First-principles data

## zinc blende SiC, interstitial Si, 3C polytype, charge +1, spin 1/2, about Cs symmetry, nucleus: C with 4 Si at 1.89 to 1.91 Å, 2.68 Å from the atom with the most spin, mean of 2 alike
DD-PBE0 on HSE06 geometries results
remark: this charge is never the stable one; the state is in doubt
isotropic HFCC for ¹³C: 19.4 MHz
axial component b of the carbon-13 hyperfine tensor (A∥ = a + 2b): 3.55 MHz
net spin within the atom's Voronoi cell: 0.041 electrons